When a Ti atom (bonded to 1 O at 1.92 Å and 4 N at 2.00 to 2.29 Å; bonded to the added N; in the electrode's outer plane that the polarization points away from) at interstitial N (1.4 Å outside the electrode's outer plane that the polarization points away from) in a stack of TiN(111)/orthorhombic Hf0.5Zr0.5O2/TiN(111) stack with 5.6 additional O atoms per nm² is calculated with LAK ΔSCF on r2SCAN geometries (remark: atoms' shifts narrowly missed their lab check; one small model of the interface; the oxide has a head-to-head domain wall; includes a wider rearrangement of the stack; atoms move off their sites), the core-level Ti 2p binding-energy shift (relative to the same atom without the defect) is -0.12 eV.